- bare W(110), reaction Co(C5H5)(CO)* → Co(C5H5)* + CO* (further dissociation; following CoCp(CO)2 → Co(C5H5)(CO)* + CO*; the grafted Co is bonded to four W of the surface), 1.13 nm² cell: r2SCAN+rVV10 Bader charge of the reacting Co atom at the transition state 0.00 e, Bader charge of the reacting C atom at the transition state 0.10 e